Computed values

tetragonal ScGe2NbO8 (No. 82) was studied in PET-MAD-S 1.6+D3(BJ) (machine-learned potential), where its lowest zone-center optical phonon frequency (negative if imaginary) equals 153.7 1/cm, its κl,avg (300 K) equals 7.790 W/(m K), its κph(300 K) perpendicular to the c axis equals 9.404 W/(m K), its lattice thermal conductivity parallel to c (300 K) equals 4.561 W/(m K) and its average κL at 300 K (isotopically pure) equals 7.859 W/(m K).
orthorhombic ordered Al0.6Ga0.4P0.2As0.8 (No. 44) (at p = 0.5 GPa) was studied in hybrid DFT (HSE06), where its lowest zone-center optical phonon frequency (negative if imaginary) equals 70.74 1/cm.
Within r²SCAN+D3(BJ), chalcopyrite-type CuPN2 is found to have a lowest zone-center optical phonon frequency (negative if imaginary) of 120.5 1/cm, an orientationally averaged electronic relative permittivity εr,∞ of 6.072, a directionally averaged long-wavelength refractive index of 2.464 and a double refraction (ne − no) of -0.031.
monoclinic InSbV2O8 (No. 3) was studied in hybrid DFT (HSE06), where its lowest zone-center optical phonon frequency (negative if imaginary) equals 26.94 1/cm.
Within HISS, NbAg5 (P4/mmm) is found to have a lowest zone-center optical phonon frequency (negative if imaginary) of 51.41 1/cm.
rhombohedral CuSiSbS (No. 160) was studied in DFT-PBEsol, where its lowest zone-center optical phonon frequency (negative if imaginary) equals 56.87 1/cm.
Within DFT (r2SCAN), orthorhombic MoTi3Si2 (No. 42) (+2% uniaxial deformation along [010]) is found to have a lowest zone-center optical phonon frequency (negative if imaginary) of 165.0 1/cm.
Within DFT-PBEsol, monoclinic Cd2GeO4 (No. 12) (cell parameters taken from Cd2HfO4) is found to have a lowest zone-center optical phonon frequency (negative if imaginary) of -51.26 1/cm.
Bi2OS2 (Ibam) was studied in r²SCAN+D3(BJ), where its lowest zone-center optical phonon frequency (negative if imaginary) equals -69.15 1/cm, its orientationally averaged electronic relative permittivity εr,∞ equals 11.77 and its directionally averaged long-wavelength refractive index equals 3.430.
Cs2SnClBr5 (I4mm) (on the lattice of Cs2GeClBr5) was studied in hybrid DFT (HSE06), where its lowest zone-center optical phonon frequency (negative if imaginary) equals 28.00 1/cm.
Within MEAM (force field), cubic Co7Mn (No. 225) is found to have a lowest zone-center optical phonon frequency (negative if imaginary) of 134.9 1/cm.
Within HSE12s, cubic V4NbTi (No. 216) is found to have a lowest zone-center optical phonon frequency (negative if imaginary) of 66.55 1/cm.
Within PET-OMat-S (machine-learned potential), cubic SbRh3 (No. 221) (biaxial ε∥ = +1.2%, (001) plane) is found to have a lowest zone-center optical phonon frequency (negative if imaginary) of 106.5 1/cm.
Within r²SCAN+rVV10, trigonal RuSeF (No. 156) (cell parameters taken from RuSF) is found to have a lowest zone-center optical phonon frequency (negative if imaginary) of 233.6 1/cm.
trigonal In2B4As3Bi3 (No. 156) was studied in PET-OMAD-S (machine-learned potential), where its lowest zone-center optical phonon frequency (negative if imaginary) equals 24.21 1/cm.
Within DFT (r2SCAN), hexagonal AuAgY2Te (No. 187) is found to have a lowest zone-center optical phonon frequency (negative if imaginary) of 46.38 1/cm.